Simulation summary

At the SOGGA11 level, ordered RhCd0.5Hg1.5 (#65) (-3% uniaxial strain along [010]) shows an atomic volume of 18 Å^3/atom.